Simulation summary

[r²SCAN] Fe2Ni3(100) surface in C2/m, no. 12, 7.1 Å thin film: net magnetic moment = 1.58 μB/atom
[PBE] Cu, (110) film, about 10 Å thick, with Fe for the outermost Cu: net magnetic moment = 0.78 μB/atom
[PBE] WCo3(111) surface in Pm-3m, no. 221, 6.2 Å thin film: net magnetic moment = 0.38 μB/atom
[PBEsol] CoFe(010) surface in Cmmm, no. 65, 4.0 Å thin film: net magnetic moment = 2.33 μB/atom
[PBE] CoCu4 in C2/m, no. 12: net magnetic moment = 0.27 μB/atom
[PBEsol] MnZn(110) surface in Pm-3m, no. 221, 4.2 Å thin film: net magnetic moment = 1.61 μB/atom
[BLYP] B20 MnSi(001) surface, 8.9 Å thin film: net magnetic moment = 0.75 μB/atom
[PBEsol] RuCoGeSi(001) surface in P2_1, no. 4, 9.4 Å thin film: net magnetic moment = 0.21 μB/atom